Computed values

Crystal, Symmetry, Case, Theory, Result
B2AsSb, P-4m2, +4.5% shear strain between [100] and [001], DFT (r2SCAN), mean nearest-neighbour distance 2.127 Å; shortest bond length from As to its first coordination sphere 2.089 Å; longest As bond length in the first coordination shell 2.152 Å
KSrAs, F-43m, on the lattice of KSrP, DFT (r2SCAN), mean nearest-neighbour distance 3.209 Å; average nearest-neighbor distance at the 8-coordinate As site 3.209 Å
CaZnAg4, F-43m, on the lattice of CaMgAg4, DFT (r2SCAN), mean nearest-neighbour distance 2.947 Å; average nearest-neighbor distance at the 16-coordinate Zn site 3.310 Å
VIrO4, Cmmm, on the lattice of RuIrO4, DFT (r2SCAN), mean nearest-neighbour distance 1.945 Å; average nearest-neighbor distance at the 6-coordinate V site 1.958 Å